DFT results

a-SiO2 with an OH site density of 4.1 sites/nm², reaction O-H* + Ru(tmm)(CO)3 → O-Ru(CO)3(tmm·H)* (Ru(tmm)(CO)3 = tricarbonyl(trimethylenemethane)ruthenium) at a full inhibitor layer of butyl(dimethylamino)dimethylsilane (bound by SiMe2(nBu)(NMe2) + H* → SiC6H15* + C2H7N; 2.1 per nm²), less one molecule per cell,, supercell area 1.45 nm², p_gas = 10 Pa / transition-state theory on ωB97M-V//r2SCAN+rVV10 (remark: not checked against measurements; from a constrained structure, not a true saddle; one patch of a glass that a learned potential made; the product can fall back, so it assumes a further step that takes 1 s; the slab has a lower form; with estimated vibrations) / log10 of the net rate per site in s⁻¹, ignoring competing reactions (150 °C) -10.3 / log10 of the net rate per site in s⁻¹, ignoring competing reactions (250 °C) -8.7 / log10 of the net rate per site in s⁻¹, ignoring competing reactions (350 °C) -8.9